[HSE06 on r2SCAN+rVV10 geometries] cubic rocksalt (B1) AlN with calcium and vanadium substituting 33.3% and 16.7% of the cations, respectively, 0 GPa, Al24Ca16V8N48 quasirandom supercell, single configuration (remark: the same calculation in r2SCAN+rVV10 missed its lab check): total energy relative to the wurtzite structure = 137.9 meV per formula unit
[transition-state theory on HSE06-D3(BJ)//r2SCAN+rVV10] dimerized Si(100)-(2×1) surface saturated with one H atom per dimer atom, reaction Si-H* + Ru(EtCp)2 → Si-Ru(EtCp)* + EtCpH (Ru(EtCp)2 = bis(ethylcyclopentadienyl)ruthenium) at a full inhibitor layer of butylphosphonic acid (bound by BuPO3H2 + H* → PC4H10O3* + H2; 5.1 per nm²), cell footprint 1.18 nm², gas pressure set to 10 Pa (remark: not checked against measurements; a surface atom is drawn up, over an unknown barrier; from a constrained structure, not a true saddle; its electronic state is in doubt; other bonds change too; the final products' energy is unknown; with estimated vibrations): log10 of the net turnover frequency in s⁻¹ at 150 °C, neglecting competing reactions = -76.1, log10 of the net turnover frequency in s⁻¹ at 250 °C, neglecting competing reactions = -62.1, log10 of the net turnover frequency in s⁻¹ at 350 °C, neglecting competing reactions = -52.6